Simulation summary

formula	space group	case	method	remark	result
Si(110), with one H on each top Si atom	-	reaction PCl3 → PCl2* + Cl* (opening one of the surface's Si-Si bonds), 1.25 nm² cell, gas at 10 Pa	transition-state theory on r2SCAN+rVV10	this method missed its lab check on sticking probabilities; with estimated vibrations	log10 of the frequency factor for reaction of the adsorbed molecule in s⁻¹ at 250 °C 12.1; log10 k_fwd (k_fwd in s⁻¹, adsorbed reactant) at 250 °C -10.0
hydroxylated alpha-phase Al2O3 (0001) with 15.3 × 10¹⁴ bridging OH groups per cm²	-	Hf atom (in C12H30HfN3; bonded to 3 N, and to 3 O of the surface) of the adsorbed product of the step O-H* + Hf(NEt2)4 → O-Hf(NEt2)3* + HNEt2, surface coverage 0.73 nm⁻²	r2SCAN ΔSCF on r2SCAN+rVV10 geometries	its lab check passed, but had no case like this; its calibration, in a metal, may not carry over; the product may have lower forms; less sure for a transition metal in a compound	Hf 4f7/2 core-level binding energy (CLBE, from the surface's pre-adsorption vacuum level, aligned to one measured peak) 19.47 eV
gaseous RhF2Cl	-	name: chlorodifluororhodium	ωB97X-D3(BJ)	-	r(Rh-F) (center to ligand) 1.815 Å; d(Rh–Cl) 2.182 Å; chlorine–rhodium–fluorine angle 99 degrees; angle between two Rh–F bonds 162 degrees
layer of adsorbed C5H7O2 on a Ru(10-15) slab	-	1.35 nm² cell, acac: acetylacetonate	r2SCAN+rVV10//rev-vdW-DF2	not checked against measurements; a forced packing, past saturation	E_f/adsorbate (mean) at 5.2 per nm², gas references CH4, H2O and H2 5.11 eV
Pca2₁ HfO2 with 6.25% In on cation sites, compensated by vacancies on 1.56% of O sites	-	(001) film, biaxial strain ε = -2%, one quasi-random cation arrangement in a Hf30In2O63 cell	DFT-r2SCAN	not checked against measurements	a-axis length 5.143 Å; b-axis length 4.939 Å; lattice constant c 5.144 Å
free-standing (001) slab of tetragonal (P42/nmc) ZrO2 with 6 cation layers	-	orientation referred to a 3.6 Å × 3.6 Å × 5.2 Å cell, in-plane strain εxx = εyy = +1.5%, uncovered faces	r2SCAN+rVV10	not checked against measurements	bulk in-plane stress parallel to the 5.16 Å cell axis at the film's strain (negative if compressive) 8.38 GPa; in-plane normal stress of the equally strained bulk transverse to the 5.16 Å lattice vector (positive in tension) 8.38 GPa; magnitude of σxy in the identically strained bulk (x along the 5.16 Å cell edge, y in-plane) 0.02 GPa
gaseous MoBr5⁺	-	singlet, cation of: molybdenum pentabromide	B2GP-PLYP-D3(BJ)//ωB97X-D3(BJ)	a ground state's spin is unsure	S–T gap E_triplet − E_singlet (without ZPVE) 0.70 eV
amorphous HfO2 with 6.7 OH groups/nm²	-	surface Hf atom (bonded to 6 O, and to S of the adsorbate; 3.3 Å below the adsorbate-free surface's top heavy atom) beside intact adsorbed MeSH, surface coverage 0.84 nm⁻²	r2SCAN on r2SCAN+rVV10 geometries	one small patch, and a learned potential made the glass	Q_Bader of Hf (ground state) 2.60 e; final-state partial charge on Hf from Bader analysis, including the charge of the core hole 2.72 e
BaNb7O9	#123	crystal structure from r2SCAN	LAK + Boltzmann transport with a constant mean free path	the same calculation in r2SCAN missed its lab check; so anisotropic that a polycrystal's value can lie far from the mean	ordinary Hall effect (OHE) coefficient in a weak a-axis magnetic field at 295 K (negative for electrons) 5.00 ×10⁻¹⁰ m³/C; ordinary Hall coefficient R0 in the low-field limit (T = 295 K, H ∥ c, negative for electrons) -7.21 ×10⁻¹⁰ m³/C; direction-averaged ordinary low-field Hall coefficient RH at 295 K (negative for electrons) 0.934 ×10⁻¹⁰ m³/C
initially bare a-InGaZnO4 with 7.7 HCl adsorbed per nm²	-	removal of one surface atom as GaCl3(g), 1.16 nm² surface cell	RPBE//r2SCAN+rVV10	not checked against measurements; a rebuilt layer, which a real surface needn't reach; an upper bound; one patch of a glass that a learned potential made	E_removal (easiest site found, any ligands from the surface) 2.01 eV
(0001) face of 4H-SiC with every outermost silicon atom terminated by a single OH	-	etch step (*C)3Si(OH) + HF(g) + HF(g) → (*C)2SiF(OH) + *CH + HF(g) (HF breaking the Si-C back bond, with a second HF as the proton's relay), 0.98 nm² surface cell	transition-state theory on RPBE//r2SCAN+rVV10	r2SCAN+rVV10 missed its lab check on barriers; on the hexagonally stacked one of this polytype's two terraces	log10 k (k in s⁻¹, reaction from the adsorbed state, 25 °C) -47.5; log10 k (k in s⁻¹, reaction from the adsorbed state, 250 °C) -21.8; log10 k (k in s⁻¹, reaction from the adsorbed state, 600 °C) -8.1
amorphous In-Ga-Zn oxide (In:Ga:Zn = 1:4:1)	-	Ga atom (neighbours O at 1.83, 1.84, 1.87 and 1.90 Å; nearest metal Ga at 2.87 Å; 2.75 Å from the defect) at interstitial H (charge +1; as a hydroxyl; nearest metals Ga at 2.5 Å, In at 2.7 Å, Ga at 2.8 Å, In at 3.1 Å and Ga at 3.2 Å)	HSE06 on r2SCAN geometries	such values missed their lab check; a learned potential made the glass	nuclear quadrupole coupling constant C_Q of ⁷¹Ga 17.8 MHz; quadrupolar asymmetry parameter ηQ 0.20